r²SCAN on HSE06 geometries gives a Li–vacancy defect pair (Li_Al–V_N) in wurtzite aluminum nitride (P6₃mc, hexagonal) (charge 0, spin 1/2, about Cs symmetry, nucleus: Al with 3 N at 1.82 to 1.84 Å, 3.45 Å from the atom with the most spin) a quadrupole coupling constant C_Q(²⁷Al) of 25.8 MHz and an atomic spin population (Voronoi partitioning) of 0.141 electrons.